Computed values

r²SCAN gives an In atom (bonded to 5 O at 2.03 to 2.15 Å) in low-density a-InGaZnO4 model with ρ = 5.53 g·cm⁻³ (sample 5, generated by quenching, no defect introduced) (remark: such values missed their lab check, which had only other elements; a learned potential made the glass) a ¹¹⁵In NMR quadrupolar coupling parameter C_Q of 325 MHz and an electric-field-gradient (EFG) asymmetry η of 0.62.

BEEF-vdW on rescaled rev-vdW-DF2 geometries predicts that Zn substituting for one W atom at a depth of 4.4 Å in W(110) (remark: the same calculation in rev-vdW-DF2 missed its lab check on pure metals) has a substitution energy of Zn for W relative to bulk Zn and bulk W of 1.20 eV.

HSE06 + Boltzmann transport with a constant mean free path predicts that L10 PtCd (after r2SCAN structural relaxation) (remark: not checked against measurements) has a three-axis-averaged transverse orbital Δρ/ρ(0) at Bℓ = 100 T nm (ℓ the mean free path) of 0.44 %, a three-axis-averaged transverse orbital Δρ/ρ(0) at Bℓ = 1000 T nm (ℓ the mean free path) of 16 %, a longitudinal orbital MR (three-axis average, field × mean free path = 100 T nm) of 0.097 % and a longitudinal orbital MR (three-axis average, field × mean free path = 1000 T nm) of 2.0 %.

HSE gives an O vacancy in a stack of monoclinic HfO2(010) between TiN(001) electrodes (4.4 Å from the electrode's outer plane at interface 2, in the monoclinic HfO2, at a site bonded to 4 Hf, 9.4×10¹³ per cm²) (remark: one site in one model; only its sign was checked against measurements) a ΔΦB,n (> 0 when the effective work function increases) of 0.00 eV.